r²SCAN+rVV10, against HSE06's band edges run on tin monosulfide in P2₁3, interstitial hydrogen finished: donor CTL below the CB minimum = 0.96 eV, acceptor transition level relative to the valence band maximum = 1.15 eV, min(ET − EV, EC − ET) for the deepest defect level = 0.96 eV, formation energy of interstitial H⁺ with the Fermi level at the valence band maximum = 0.46 eV
r²SCAN, against HSE06's band edges run on TaS2Cl2 in Fddd, interstitial H finished: donor CTL below the CB minimum = 2.25 eV, min(ET − EV, EC − ET) for the deepest defect level = 0.90 eV, acceptor transition level relative to the valence band maximum = 0.90 eV, formation energy of interstitial H⁺ with the Fermi level at the valence band maximum = 1.62 eV
r²SCAN, against HSE06's band edges run on ordered Mg₀.₇₅Zn₀.₂₅Te in I4̄2m, interstitial hydrogen finished: donor CTL below the CB minimum = 1.57 eV, acceptor transition level relative to the valence band maximum = 1.37 eV, min(ET − EV, EC − ET) for the deepest defect level = 1.37 eV, formation energy of interstitial H⁺ with the Fermi level at the valence band maximum = 0.64 eV
r²SCAN, against HSE06's band edges run on triclinic bismuth niobate, zinc replacing bismuth finished: donor CTL below the CB minimum = 3.13 eV, min(ET − EV, EC − ET) for the deepest defect level = 0.71 eV, zinc acceptor depth relative to the valence band edge = 0.71 eV
r²SCAN, against HSE06's band edges run on Nd2Be2O5 in C2/c, interstitial H (remark: 4f levels left out) finished: donor CTL below the CB minimum = 1.91 eV, acceptor transition level relative to the valence band maximum = 3.74 eV, min(ET − EV, EC − ET) for the deepest defect level = 1.91 eV, formation energy of H_i⁺ at the VBM relative to H₂ gas = -2.15 eV
r²SCAN, against HSE06's band edges run on LuYO₃ in R3̄, oxygen vacancy finished: donor CTL below the CB minimum = 1.76 eV, acceptor transition level relative to the valence band maximum = 5.67 eV, min(ET − EV, EC − ET) for the deepest defect level = 2.96 eV
r²SCAN, against HSE06's band edges run on chalcopyrite MgSiP2 in I-42d, Si on P's site finished: donor CTL below the CB minimum = 1.53 eV, acceptor transition level relative to the valence band maximum = 1.25 eV, min(ET − EV, EC − ET) for the deepest defect level = 0.75 eV
r²SCAN, against HSE06's band edges run on KTlSe₂ in I4/mcm, arsenic replacing selenium finished: donor CTL below the CB minimum = 0.73 eV, acceptor transition level relative to the valence band maximum = 1.28 eV, min(ET − EV, EC − ET) for the deepest defect level = 0.73 eV, acceptor PL peak energy = 0.97 eV, classical barrier for nonradiative carrier capture = 0.75 eV
r²SCAN+rVV10, against HSE06's band edges run on Mg3SiTe in R-3m, interstitial H finished: donor CTL below the CB minimum = 0.36 eV, acceptor transition level relative to the valence band maximum = 0.73 eV, min(ET − EV, EC − ET) for the deepest defect level = 0.36 eV, formation energy of interstitial H⁺ with the Fermi level at the valence band maximum = 0.92 eV
r²SCAN, against HSE06's band edges run on NdAlO3 in R-3c, interstitial Li (remark: 4f levels left out) finished: donor CTL below the CB minimum = 0.86 eV, min(ET − EV, EC − ET) for the deepest defect level = 0.86 eV
r²SCAN+rVV10, against HSE06's band edges run on RhSnCl₅ in P2₁, indium replacing tin (remark: relaxed again to a volume 9% smaller than its try's) finished: donor CTL below the CB minimum = 1.44 eV, acceptor transition level relative to the valence band maximum = 1.79 eV, min(ET − EV, EC − ET) for the deepest defect level = 1.44 eV, acceptor PL peak energy = 1.53 eV, classical barrier for nonradiative carrier capture = 2.89 eV
r²SCAN, against HSE06's band edges run on MgBe2S3 in Cmc21, P on S's site finished: donor CTL below the CB minimum = 3.71 eV, acceptor transition level relative to the valence band maximum = 1.72 eV, min(ET − EV, EC − ET) for the deepest defect level = 1.72 eV, acceptor PL peak energy = 2.85 eV, classical barrier for nonradiative carrier capture = 3.97 eV